Q: What does transition-state theory on optB88-vdW//r²SCAN+rVV10 (no better than guessing on published processes) give for the initial uptake of methoxo(methyl)bis(methylcyclopentadienyl)hafnium after the inhibitor pyridine (100 Pa; a full layer wherever it stays) on bare Cu(111) versus amorphous HfO2 with 6.7 OH per nm² (precursor at 10 Pa) (remark: r2SCAN+rVV10 missed its lab check on sticking probabilities; first steps on ideal surfaces, not a film's selectivity; one patch of a glass that a learned potential made; the limits are for a further step that takes 1 s or no time; this approach missed its lab check on selectivity; uptake on Cu(111) may be too low; uptake on HfO2 may be too low)?
A: The lower limit of log10 of the uptake rate on Cu(111) over that on HfO2 (150 °C) is -10.3, the lower limit of log10 of the uptake rate on Cu(111) over that on HfO2 (250 °C) is -9.7, the lower limit of log10 of the uptake rate on Cu(111) over that on HfO2 (350 °C) is -6.5, the upper limit of log10 of the uptake rate on Cu(111) over that on HfO2 (150 °C) is -1.0, the upper limit of log10 of the uptake rate on Cu(111) over that on HfO2 (250 °C) is -0.9 and the upper limit of log10 of the uptake rate on Cu(111) over that on HfO2 (350 °C) is -0.9.